With r2SCAN, we obtain for hexagonal rhenium diboride in P63/mmc, #194 a lowest of the three principal plasma energies of 4.59 eV and a plasmonic FOM (−Re ε/Im ε) at 633 nm of 0.00.
With r2SCAN, we obtain for Mg5CuSn3 in P3m1 a lowest of the three principal plasma energies of 3.17 eV, a solar absorption efficiency of a flat surface of 54 %, a plasmonic FOM (−Re ε/Im ε) at 300 nm of 0.99, a spectral reflectance at 300 nm of 66 %, a light transmittance τv of a layer of thickness 10 nm under daylight illumination of 25 % and a polarised reflectance contrast ΔR at 300 nm of 3 points.
Calculations on orthorhombic Au1 Ba4 Ni1 in Pmc21, #26 (wavelength: 633, thickness: 10) with PBEsol yield a lowest of the three principal plasma energies of 1.83 eV, a second-highest principal plasma energy divided by the highest of 0.87, a spectral reflectance at 633 nm of 55 %, a plasmonic FOM (−Re ε/Im ε) at 633 nm of 0.37, a perceptual lightness L* of 79 and a CIELAB a* of -1.
With r2SCAN, we obtain for TlMoO3 in Pm-3m a lowest of the three principal plasma energies of 4.88 eV, a solar absorption efficiency of a flat surface of 56 % and a light transmittance τv of a layer of thickness 200 nm under daylight illumination of 0.0 %.